Calculated properties

Langmuir–Hinshelwood step cyclo[C(CH₂CH₃)(O)CHCHCHCHCH](a) + O(a) → cyclo[C(CH₂CH₃)(O)CHCCHCHCH](a) + OH(a) over Ru(0001)
functional: rev-vdW-DF2
remark: this method missed its lab check
energy barrier measured from the isolated adsorbed reactants: 1.71 eV

reaction RhCp(CO)2* + O* → RhCp(CO)* + CO2* on Rh(211)
functional: rev-vdW-DF2
remark: this method missed its lab check; a bond is so stretched that an adsorbate may be little more than its pieces; the saddle is only one stage's, and another may be higher; the barrier may be far too high, as the path may not begin at the reactant's lowest pose; DFT didn't follow the whole path
energy barrier measured from the isolated adsorbed reactants: 1.56 eV